DFT results

Within vdW-DF2, a Ge atom occupying a Ga lattice site in GaTi4C2S in P-6m2, no. 187 (1 in every 4 substituted) (remark: doubtful: it includes the strain energy of another functional's geometry) is found to have a substitution energy of -0.21 eV. A Bi atom occupying a S lattice site in chalcopyrite copper indium disulfide in I-42d, no. 122 (1 in every 16 substituted) was studied in r²SCAN, where its substitution energy equals 2.41 eV.